DFT results

- Rh32Be15Si17 [Im-3m]: r²SCAN magnetic moment per atom 0.00 μB/atom
- Mn<sub>3</sub>CuC [No. 221]: r²SCAN calculated density 6.48 g/cc, E<sub>compound</sub> − E<sub>competing</sub> phases 76 meV atom⁻¹, E<sub>coh</sub> 4.26 eV per atom, electronic density of states at the Fermi level N(E<sub>F</sub>) 0.41 per eV per atom